Computed values

Task: estimate the LDA result for SrMgAl₃ [I4̄m2].
Answer: DOS near EF (about ±0.2 eV) 0.268 states/eV per atom

Task: estimate the r2SCAN+rVV10 result for antiperovskite Mn₃PtN (cell parameters taken from Mn₃CuN).
Answer: DOS near EF (about ±0.2 eV) 0.410 states/eV per atom, spin polarisation near the Fermi level -18.30 % and highest spin moment of any atom 3.305 μ_B

Q: What does PBEsol+SOC give for Sc₂ZrZnN [P4/mmm]?
A: The DOS near EF (about ±0.2 eV) is 0.407 states/eV per atom.

Task: estimate the LDA result for Mg₆InAl [Amm2] (remark: doubtful).
Answer: DOS near EF (about ±0.2 eV) 0.472 states/eV per atom

Task: estimate the PBEsol result for AgMnSe₂ [I4̄2d] (remark: not the ground state).
Answer: DOS near EF (about ±0.2 eV) 0.778 states/eV per atom and highest spin moment of any atom 3.308 μ_B

Task: estimate the optB88-vdW result for CaCuAl4Ge2 [R-3m] (on the lattice of CaAuAl4Ge2).
Answer: DOS near EF (about ±0.2 eV) 0.221 states/eV per atom

Q: What does PBEsol give for rock-salt indium monoselenide (under uniaxial strain of +3% in the [001] direction, other dimensions fixed)?
A: The DOS near EF (about ±0.2 eV) is 0.460 states/eV per atom, the ⟨vF⟩ is 8.873 10⁵ m/s, the strain energy is 4.854 meV atom⁻¹ and the uniaxial tensile stress (negative in compression) is 1.843 GPa.

Task: estimate the r²SCAN result for SnPb3C2Ge2 [Pmm2] (-1.6% biaxial strain in the (001) plane).
Answer: DOS near EF (about ±0.2 eV) 0.251 states/eV per atom, strain energy 3.831 meV atom⁻¹ and direction-averaged in-plane stress σip (positive for tension) -1.624 GPa

Q: What does mBEEF give for SrPtCu [P-6m2]?
A: The DOS near EF (about ±0.2 eV) is 0.346 states/eV per atom and the ⟨vF⟩ is 7.184 10⁵ m/s.

Task: estimate the HSE06 result for SrCa₂LiN [P4/mmm].
Answer: DOS near EF (about ±0.2 eV) 0.555 states/eV per atom

Q: What does WC give for TaCu₅ [P4/mmm]?
A: The DOS near EF (about ±0.2 eV) is 0.497 states/eV per atom.

Q: What does r2SCAN+D4 give for Ca₆Mg₂C [Fm3̄m] (remark: doubtful)?
A: The DOS near EF (about ±0.2 eV) is 0.862 states/eV per atom.